Simulation summary

- barium calcium tungstate (Ba2CaWO6) (space group C2/m), electron carriers: HSE06+SOC thermoelectric power (TEP) at 600 K with doping of 1e+18 per cubic centimetre -689 μV K⁻¹, thermoelectric power (TEP) at 600 K with doping of 1e+19 per cubic centimetre -491 μV K⁻¹, thermoelectric power (TEP) at 600 K with doping of 1e+20 per cubic centimetre -296 μV K⁻¹, thermoelectric power (TEP) at 600 K with doping of 1e+21 per cubic centimetre -126 μV K⁻¹